Computed values

the gas-phase reaction [TiI4]2 → 2 TiI4 was studied in PBE0-D3(BJ) (remark: not checked against measurements; the dimer is a loose pair), where its dissociation enthalpy at 298 K equals 25.8 kJ/mol and its reaction entropy at 298 K and 1 bar equals 166 J/(mol K).
GaN (wurtzite), B content 16.7% of cation sites ((0001) film, equibiaxial strain +3%, one SQS realization (Ga40B8N48), single polarization domain) was studied in DFT (LDA) (remark: the same calculation in r2SCAN+rVV10 missed its lab check), where its piezoelectric constant d33,f of a clamped film (along its normal) equals 2.96 pm/V.
Substitutional C on the Ti site (C_{Ti}) in cubic TiSrO3 [#221] was studied in DFT-HSE06, where its distance from the C atom to its nearest neighbour, O (charge +4) equals 1.27 Å, its displacement of the C atom from the lattice site (charge +4) equals 1.06 Å, its distance from the C atom to its nearest neighbour, O (charge 0) equals 1.28 Å and its displacement of the C atom from the lattice site (charge 0) equals 1.04 Å.
Hf vacancy in HfAl [Cmcm] was studied in PBEsol + dilute-defect thermodynamics (remark: the same calculation in r2SCAN missed its lab check on diffusion in compounds), where its effective (Arrhenius) formation energy at 300 °C (stoichiometric crystal) equals 2.94 eV, its effective (Arrhenius) formation energy at 300 °C (0.2 at.% excess Al) equals 2.35 eV and its effective (Arrhenius) formation energy at 300 °C (0.2 at.% excess Hf) equals 3.53 eV.
Within r2SCAN+rVV10, isolated Zn atom on defective free-standing ML GaSe (one V_Se, upper face) (adsorption from the upper side, relaxed) is found to have a Bader charge of Zn of 0.01 e, a Hirshfeld moment of Zn of 0.00 μB, a net spin moment of 0 μB and a shortest Zn-Ga distance of 3.73 Å.
Within DLPNO-CCSD(T)/CBS//B3LYP-D4 plus ωB97M-V/SMD solvation, the oxidation of the Si–H bond in SiHF2-H by H2O2 in aqueous solution (3 more waters included explicitly, 1 mol dm⁻³ etchant, oxidation proceeds stepwise) (remark: this method missed its lab check) is found to have a Gibbs energy barrier at 25 °C (largest rise from the reactants or any minimum reached first) of 88.2 kJ/mol and a log10 of the Eyring rate per bond in s⁻¹ (25 °C, 1 mol/L of etchant) of -2.7.
Within LAK on r2SCAN geometries, an O atom (bonded to 1 In, 1 Ga and 2 Zn at 1.87 to 2.27 Å) in amorphous oxide with a metal composition of In:Ga:Zn = 2:2:1 (defect-free, melt-quenched sample 6) (remark: such values missed their lab check; a learned potential made the glass) is found to have a quadrupole coupling C_Q of ¹⁷O of -3.48 MHz.
the gas-phase oxidative-addition pathway from Co(CO)2(NO) + Si2H6 to Co(SiH3)2(CO)2(NO) was studied in ωB97M-V//ωB97X-D3(BJ) (remark: this method missed its lab check on activation energies; spin-contaminated), where its transition-state enthalpy at 298 K (relative to the separated reactants, singlet path, step 1 of 2) equals -2.6 kJ/mol.
Mo/Ir(2 ML)/Ru(0001) (single adatom, pseudomorphic film) was studied in r2SCAN+rVV10 (remark: the program warned about an electronic state; the added element's arrangement is assumed), where its distance to the nearest Ir atom (at the easiest hop's saddle) equals 2.28 Å, its height above the clean surface's outermost atom (at the easiest hop's saddle) equals 1.76 Å, its Bader charge (at the easiest hop's saddle) equals 0.83 e and its magnitude of its Hirshfeld spin moment (at the easiest hop's saddle) equals 0.00 μB.
Within scalar-relativistic r2SCAN, a single gas-phase pair of neutral Cr and Hf atoms (most stable electronic state found, E = 0 for the dissociated atoms) (remark: not checked against measurements) is found to have an interaction energy (0.3 Å apart) of 9576.4 eV, an interaction energy (0.35 Å apart) of 6366.2 eV, an interaction energy (0.4 Å apart) of 4318.1 eV, an interaction energy (0.45 Å apart) of 2993.5 eV, an interaction energy (0.5 Å apart) of 2130.2 eV and an interaction energy (0.6 Å apart) of 1147.2 eV.
the Σ5 (210)[001] symmetric tilt grain boundary in C11b MoSi2 was studied in DFT-r2SCAN (remark: not checked against measurements), where its work of separation equals 3.30 J/m².
the first intermediate in the aqueous cleavage of the Ge-H bond of Ge(GeH3)2F-H (a cluster model of germanium) by OH⁻ (3 further explicit waters, etchant at 1 mol/L, associative path; at this point: adduct) was studied in B3LYP-D4/C-PCM, where its Ge-H distance (bond to the leaving group) equals 1.536 Å, its Ge-O distance (new bond) equals 1.938 Å and its angle between the new bond and the bond to the leaving group equals 92 degrees.